Calculated properties

bare Co(0001), surface Co atom (bonded to 9 Co, and to C of the adsorbate; level with the adsorbate-free surface's top heavy atom; one of 6 alike) beside reacted GaMe3 (split into CH3Ga (on Co) and 2 × CH3 (on Co)), coverage 1.19 per nm² by r2SCAN ΔSCF on r2SCAN+rVV10 geometries (remark: its lab check passed, but had no case like this; its calibration, in a metal, may not carry over; other products may be lower; about the mean of a spin-split line) -> core-level Co 2p3/2 binding energy (from the Fermi level, calibrated to one measured line) 778.36 eV
clean CoSi₂(111) surface with Si–Co–Si trilayer termination, surface Co atom (bonded to 7 Si, and to Si of the adsorbate; 0.5 Å below the adsorbate-free surface's top heavy atom; one of 2 alike) beside reacted Si2H6 (split into SiH3 (on Co) and SiH3 (on Co and Si)), θ = 0.91 nm⁻² by r2SCAN ΔSCF on r2SCAN+rVV10 geometries (remark: its lab check passed, but had no case like this; its calibration, in a metal, may not carry over; other products may be lower) -> core-level Co 2p3/2 binding energy (from the Fermi level, calibrated to one measured line) 778.55 eV